{"formula": "amorphous In-Ga oxide (In:Ga = 2:1)", "case": "In atom (bonded to 5 O; 3.91 Å from the defect) at an O vacancy with one H 4.4 Å away (charge +1; as H on metal; the missing O was bonded to 1 In and 2 Ga; the metals nearest to the vacant site are Ga at 2.1 Å, Ga at 2.5 Å, In at 2.7 Å, In at 3.1 Å and Ga at 3.2 Å)", "xc": "HSE06 on r2SCAN geometries", "remark": "such values missed their lab check, which had only other elements; a learned potential made the glass", "C_Q(¹¹⁵In) [MHz]": 226}
{"formula": "amorphous indium zinc oxide with an atomic In:Zn ratio of 2:1", "case": "In atom (bonded to 5 O; to 6 O without the defect; 2.73 Å from the defect) at an O vacancy holding two H (charge +2; as one H on metal and a hydroxyl; the missing O was bonded to 4 In; nearest metals In at 2.1 Å, In at 2.3 Å, In at 2.3 Å, In at 2.7 Å and Zn at 3.7 Å)", "xc": "LAK on r2SCAN geometries", "remark": "such values missed their lab check, which had only other elements; a learned potential made the glass", "C_Q(¹¹⁵In) [MHz]": -119}
{"formula": "amorphous indium gallium zinc oxide with an atomic ratio of In:Ga:Zn = 3:1:1", "case": "In atom (bonded to 6 O; 4.00 Å from the defect) at an O vacancy holding two H (charge 0; as two H on metals; the missing O was bonded to 3 In and 1 Zn; nearest metals In at 2.1 Å, In at 2.1 Å, Zn at 2.3 Å, In at 2.5 Å and Zn at 2.9 Å)", "xc": "HSE06 on r2SCAN geometries", "remark": "such values missed their lab check, which had only other elements; a learned potential made the glass", "C_Q(¹¹⁵In) [MHz]": -430}
{"formula": "amorphous indium zinc oxide with an atomic In:Zn ratio of 5:1", "case": "In atom (bonded to 6 O; to 5 O without the defect; 3.88 Å from the defect) at an O vacancy holding one H (charge +1; as H on metal; the missing O was bonded to 3 In and 1 Zn; nearest metals In at 1.8 Å, In at 2.0 Å, Zn at 2.2 Å, In at 2.4 Å and In at 3.4 Å)", "xc": "LAK on r2SCAN geometries", "remark": "such values missed their lab check, which had only other elements; a learned potential made the glass; includes a lasting rearrangement of the glass", "C_Q(¹¹⁵In) [MHz]": -254}
{"formula": "amorphous indium gallium oxide with an atomic In:Ga ratio of 1:1", "case": "In atom (with a share of the trapped electrons; neighbours O at 2.12, 2.14, 2.20 and 2.25 Å; H at 1.80 Å; nearest metal In at 3.10 Å; 1.8 Å from the defect) at an O vacancy with one H 2.6 Å away (charge -1; as H on metal; the missing O was bonded to 2 In and 1 Ga; the metals nearest to the vacant site are Ga at 1.6 Å, In at 1.9 Å, In at 2.0 Å, Ga at 3.6 Å and In at 3.7 Å)", "xc": "HSE06 on r2SCAN geometries", "remark": "such values missed their lab check, which had only other elements; a learned potential made the glass; metals trap two of the electrons, and in HSE06 such forms are almost never as stable as charge +1", "C_Q(¹¹⁵In) [MHz]": -304, "electric field gradient asymmetry parameter": 0.63}